Computed values

Sc substituting for one Rh atom in the first layer of the Rh(100) surface by BEEF-vdW on rescaled rev-vdW-DF2 geometries (remark: the same calculation in rev-vdW-DF2 missed its lab check on pure metals) → substitution energy E_sub (Sc on the Rh site, elemental solid reference states) -2.59 eV, ΔE_seg (this site minus the equivalent site at 3.7 Å depth) -0.58 eV
amorphous WSi2 with one W atom replaced by In, averaged over the different sites by RPBE on r2SCAN geometries (remark: not checked against measurements; a learned potential made the glass) → energy of substitution with In and W chemical potentials taken from the bulk elements 2.42 eV
Zn on one N site 0.8 Å below the N-terminated ε-TaN(10-11) surface, Zn moves off-site on relaxation by BEEF-vdW on rescaled rev-vdW-DF2 geometries (remark: the same calculation in rev-vdW-DF2 missed its lab check on pure metals) → substitutional energy of Zn in place of N (Zn from bulk Zn, N to NH3 gas − 3/2 H2) 1.32 eV, ΔE_seg (this site minus the equivalent site at 4.8 Å depth) -5.96 eV
Ru-for-Ti substitution at one site 0.2 Å below the TiN(100) surface by RPBE on rescaled rev-vdW-DF2 geometries (remark: the same calculation in rev-vdW-DF2 missed its lab check on pure metals) → substitution energy E_sub (Ru on the Ti site, elemental solid reference states) 4.45 eV, ΔE_seg (this site minus the equivalent site at 4.2 Å depth) -0.64 eV